DFT results

slab model of the orthorhombic Pca21 HfO2 (111) surface (free-standing, 6 cation layers), polar c axis, 1×2 cell, 2 OH⁻ on the P+ face and 2 H⁺ on the P− face, 2 Al_Hf + 1 V_O per 90 Å² cell, Al in the outermost cation layer of the P− face by r2SCAN+rVV10 (remark: not checked against measurements; includes a lasting rearrangement of the host; sensitive to the arrangement of H) => change on doping in the vacuum-level step (polarization's positive face minus polarization's negative face) -0.10 eV